DFT results

Q: What does HSE give for Ti2TaMoAl8 [Pmm2]?
A: The near-Fermi-level density of states (DOS, window half-width ≈ 0.4 eV) is 0.385 states/eV per atom.